First-principles data

Calculations on aqueous [Ba(C2H3O2)(H2O)8]⁺ (tricapped trigonal prismatic, singlet, ligand bound by 1 carboxyl O; ligand, in any protonation state: acetate) with B3LYP-D4/C-PCM with no outer waters yield a bond length from Ba to the ligand's carboxyl O of 2.780 Å, a shortest bond length from Ba to water of 2.838 Å and a longest bond length from Ba to water of 2.911 Å.